Calculated properties

crystal	space group	method	remark	energy of formation [eV per atom]
In2TaNbO8	P2	r²SCAN	-	-2.6
Au5Cu4Ga2	C2/m	LDA	doubtful: it includes the strain energy of another functional's geometry	-0.1
Zr2Hf3CN4	No. 139	r²SCAN-L	doubtful: it includes the strain energy of another functional's geometry	-1.7
Al3As2Sb	No. 186	MACE-MPA-0+D3(BJ) (machine-learned potential)	-	-0.3
RbNaCdO2 (rubidium sodium cadmium oxide)	No. 15	r²SCAN+D3(BJ)-ATM	-	-1.3
intermetallic Cu4Al	No. 87	HSE06	doubtful: it includes the strain energy of another functional's geometry	-0.1
intermetallic ZrCuGa	No. 62	PET-OMat-S (machine-learned potential)	-	-0.5
ordered Ba0.2Ca0.8Se	No. 12	PET-OMAD-S (machine-learned potential)	-	-2.0
Ga2Ni4Zr3HfSb2	No. 5	PBEsol	-	-0.7
MgTiIrAl	F-43m	r²SCAN+SOC	-	-0.7
intermetallic Ti5Mo	No. 2	MACE-MPA-0 (machine-learned potential)	-	0.0
LuCa2SbO6	No. 148	HSE06	-	-2.7
CsC2N5	No. 15	r²SCAN	-	0.0
Ti4NbVSi4 (titanium niobium vanadium silicide)	No. 83	r²SCAN	-	-0.8
AgMnZrS4 (silver manganese zirconium sulfide)	No. 74	r²SCAN	not the ground state	-1.1
LiSbS	No. 11	PET-OMAD-S (machine-learned potential)	-	-0.7